Computed values

HSE06 gives the (11-20) surface of GaRhSr2 in R3m (t_film = 10.7 Å) a density of states within about 0.2 eV of the Fermi energy of 0.577 states/eV per atom. PBEsol gives RuV5W4 in P4/mmm a density of states within about 0.2 eV of the Fermi energy of 0.575 states/eV per atom, a Hill-averaged shear modulus GH of 94.22 GPa, a Hill Young's modulus EH of 253.1 GPa, a stiffness matrix element C11 of 441.7 GPa, a stiffness matrix element C12 of 184.2 GPa and a stiffness matrix element C13 of 178.8 GPa. PBEsol gives CrNiN2 in I-42d (remark: doubtful) a density of states within about 0.2 eV of the Fermi energy of 0.517 states/eV per atom, a spin polarisation of the electronic states near the Fermi level of 34.58 % and a max. atomic spin moment ms of 0.672 Bohr magnetons. LDA predicts that a sheet of TaWSe4 in Pmma (1 layer) has a density of states within about 0.2 eV of the Fermi energy of 0.507 states/eV per atom.